First-principles data

| Formula | System | Functional | Remark | Energy of the adsorbed products relative to the separated reactants [eV] |
|---|---|---|---|---|
| bare Ru(10-10) | reaction MoO2Cl2 → MoOCl2* + O* at a full inhibitor layer of aniline (bound by aniline → C6H6N* + ½ H2; 3.3 per nm²), 0.92 nm² cell | r²SCAN+rVV10 | not checked against measurements; r2SCAN+rVV10's magnetism here may be an artefact; the inhibitors move aside, over an unknown barrier | -1.46 |